Q: What does PET-OMat-S (machine-learned potential) give for Hg4SeTeS2 (Pmm2)?
A: The E_f is -0.13 eV per atom.

Task: estimate the PET-OMat-S+D3(BJ) (machine-learned potential) result for a nanosheet of GeCrTe₃ (R-3) (1 monolayer).
Answer: E_f -0.08 eV per atom

Task: estimate the PBEsol result for ScInGa₂O₆ (R3).
Answer: E_f -2.27 eV per atom

Task: estimate the PBE+D3(BJ) result for In₆Te₃Se₂S (Cm).
Answer: E_f -0.38 eV per atom

Task: estimate the MACE-MPA-0 (machine-learned potential) result for CdAl₇ (P2/m).
Answer: E_f 0.06 eV per atom

Task: estimate the AM05 result for ZrTa₂C₃ (Immm) (remark: doubtful: it includes the strain energy of another functional's geometry).
Answer: E_f -0.81 eV per atom

Q: What does PBE give for TaWC (P3m1) (remark: doubtful: it includes the strain energy of another functional's geometry)?
A: The E_f is -0.38 eV per atom.

Q: What does PET-OMat-S (machine-learned potential) give for In₂Ga₃AlN₆ (P3m1)?
A: The E_f is -0.41 eV per atom.